Simulation summary

Q: What does LAK on r2SCAN geometries give for an O atom (bonded to 2 In and 2 Ga at 1.89 to 2.45 Å) in amorphous InGaZnO4 (cooled at 270 K/ps) (defect-free, quenched sample 4) (remark: such values missed their lab check; a learned potential made the glass)?
A: The quadrupole coupling C_Q of ¹⁷O is 4.97 MHz.

Q: What does r²SCAN give for an O atom (bonded to 1 In and 2 Ga; 3.11 Å from the defect) at an O vacancy holding one H (charge +1; as H on metal; the missing O was bonded to 1 In and 2 Ga; nearest metals Ga at 1.8 Å, In at 2.2 Å, Ga at 2.3 Å, Ga at 3.4 Å and Ga at 3.7 Å) in amorphous In-Ga oxide (In:Ga = 1:5) (remark: such values missed their lab check; a learned potential made the glass)?
A: The quadrupole coupling C_Q of ¹⁷O is 4.69 MHz and the field-gradient asymmetry η is 0.79.

Task: estimate the LAK on r2SCAN geometries result for an O atom (bonded to 4 Zn; 3.60 Å from the defect) at interstitial H (charge -1; as a hydroxyl; nearest metals Zn at 2.3 Å, Zn at 2.3 Å, Zn at 2.5 Å, In at 2.6 Å and Ga at 2.7 Å) in amorphous In-Ga-Zn oxide (In:Ga:Zn = 5:1:6) (remark: such values missed their lab check; a learned potential made the glass; it may ionize in a larger cell; metals trap two of the electrons, and in HSE06 such forms are almost never as stable as charge +1; includes a lasting rearrangement of the glass).
Answer: quadrupole coupling C_Q of ¹⁷O 1.82 MHz

Q: What does r²SCAN give for an O atom (bonded to 2 In and 2 Zn; 3.36 Å from the defect) at an O vacancy holding one H (charge -1; as H on metal; the missing O was bonded to 1 Ga and 2 Zn; nearest metals Ga at 1.8 Å, Zn at 2.0 Å, Zn at 2.6 Å, Zn at 3.2 Å and Zn at 3.7 Å) in amorphous In-Ga-Zn oxide (In:Ga:Zn = 1:1:2) (remark: such values missed their lab check; a learned potential made the glass; it may ionize in a larger cell; metals trap two of the electrons, and in HSE06 such forms are almost never as stable as charge +1; includes a lasting rearrangement of the glass)?
A: The quadrupole coupling C_Q of ¹⁷O is 2.46 MHz and the field-gradient asymmetry η is 0.11.

Task: estimate the HSE06 on r2SCAN geometries result for an O atom (bonded to 2 In and 1 Ga at 1.80 to 2.19 Å) in a-In–Ga–Zn–O with cation ratio In:Ga:Zn = 5:1:3 (pristine, quenched model 1) (remark: such values missed their lab check; a learned potential made the glass).
Answer: quadrupole coupling C_Q of ¹⁷O 4.18 MHz

Task: estimate the HSE06 on r2SCAN geometries result for an O atom (bonded to 1 In and 3 Zn; 2.80 Å from the defect) at an O vacancy holding one H (charge +1; as H on metal; the missing O was bonded to 2 Ga and 1 Zn; nearest metals Ga at 1.7 Å, Zn at 1.9 Å, Ga at 2.1 Å, Ga at 2.9 Å and In at 3.5 Å) in amorphous In-Ga-Zn oxide (In:Ga:Zn = 1:3:2) (remark: such values missed their lab check; a learned potential made the glass).
Answer: quadrupole coupling C_Q of ¹⁷O 1.83 MHz

Q: What does r²SCAN give for an O atom (bonded to 1 In and 3 Ga; 2.71 Å from the defect) at interstitial H (charge -1; as H on metal; nearest metals Ga at 1.6 Å, Ga at 2.5 Å, Ga at 2.5 Å, In at 2.9 Å and Ga at 3.2 Å) in amorphous In-Ga oxide (In:Ga = 1:1) (remark: such values missed their lab check; a learned potential made the glass; usually not the lowest form at this charge; the sign means little, as η is near 1)?
A: The quadrupole coupling C_Q of ¹⁷O is 2.75 MHz and the field-gradient asymmetry η is 0.99.

Q: What does HSE06 on r2SCAN geometries give for an O atom (bonded to 1 In, 1 Ga and 1 Zn; 3.57 Å from the defect) at an O vacancy (charge +2; the missing O was bonded to 1 In, 1 Ga and 1 Zn; nearest metals Zn at 2.2 Å, In at 2.2 Å, Ga at 2.3 Å, Zn at 3.3 Å and In at 3.4 Å) in a-In–Ga–Zn–O with cation ratio In:Ga:Zn = 4:2:3 (remark: such values missed their lab check; a learned potential made the glass)?
A: The quadrupole coupling C_Q of ¹⁷O is 2.92 MHz.

Task: estimate the HSE06 on r2SCAN geometries result for an O atom (bonded to 3 In; 2.90 Å from the defect) at interstitial H (charge -1; as H on metal; nearest metals In at 1.8 Å, In at 2.0 Å, In at 2.5 Å, In at 3.3 Å and In at 3.7 Å) in amorphous In₂O₃ (a-In₂O₃) (remark: such values missed their lab check; a learned potential made the glass; usually not the lowest form at this charge).
Answer: quadrupole coupling C_Q of ¹⁷O 3.85 MHz

Q: What does r²SCAN give for an O atom (bonded to 2 In, 1 Ga and 1 Zn at 1.87 to 2.35 Å) in a-In–Ga–Zn–O with cation ratio In:Ga:Zn = 2:1:2 (pristine, quenched model 4) (remark: such values missed their lab check; a learned potential made the glass)?
A: The quadrupole coupling C_Q of ¹⁷O is -3.41 MHz and the field-gradient asymmetry η is 0.78.

Task: estimate the r²SCAN result for an O atom (bonded to 3 In and 1 Zn; 3.39 Å from the defect) at interstitial H (charge +1; as a hydroxyl; nearest metals In at 2.4 Å, In at 2.8 Å, In at 2.8 Å, In at 2.9 Å and Ga at 3.0 Å) in amorphous In-Ga-Zn oxide (In:Ga:Zn = 4:1:1) (remark: such values missed their lab check; a learned potential made the glass).
Answer: quadrupole coupling C_Q of ¹⁷O -2.32 MHz and field-gradient asymmetry η 0.81

Q: What does HSE06 on r2SCAN geometries give for an O atom (bonded to 1 In, 2 Ga and 1 Zn; to 1 In, 1 Ga and 1 Zn without the defect; 3.81 Å from the defect) at interstitial H (charge +1; as a hydroxyl; nearest metals Ga at 2.3 Å, Ga at 2.3 Å, Zn at 2.4 Å, Zn at 2.5 Å and In at 2.6 Å) in amorphous In-Ga-Zn oxide (In:Ga:Zn = 2:2:1) (remark: such values missed their lab check; a learned potential made the glass; includes a lasting rearrangement of the glass)?
A: The quadrupole coupling C_Q of ¹⁷O is -3.40 MHz.

Task: estimate the LAK on r2SCAN geometries result for an O atom (bonded to 3 In; 3.70 Å from the defect) at an O vacancy (charge +2; the missing O was bonded to 3 In and 1 Ga; nearest metals In at 2.4 Å, In at 2.4 Å, In at 2.7 Å, Ga at 3.0 Å and Ga at 3.5 Å) in amorphous In-Ga oxide (In:Ga = 3:1) (remark: such values missed their lab check; a learned potential made the glass; includes a lasting rearrangement of the glass).
Answer: quadrupole coupling C_Q of ¹⁷O 3.82 MHz

Task: estimate the r²SCAN result for an O atom (bonded to 4 In at 2.15 to 2.33 Å) in a-In–Ga–Zn–O with cation ratio In:Ga:Zn = 10:1:1 (pristine, quenched model 4) (remark: such values missed their lab check; a learned potential made the glass).
Answer: quadrupole coupling C_Q of ¹⁷O -2.19 MHz and field-gradient asymmetry η 0.23

Q: What does LAK on r2SCAN geometries give for an O atom (bonded to 3 In and 1 Ga at 1.86 to 2.44 Å) in amorphous In-Ga-Zn oxide (In:Ga:Zn = 2:1:1) (defect-free, quenched sample 3) (remark: such values missed their lab check; a learned potential made the glass)?
A: The quadrupole coupling C_Q of ¹⁷O is -2.05 MHz.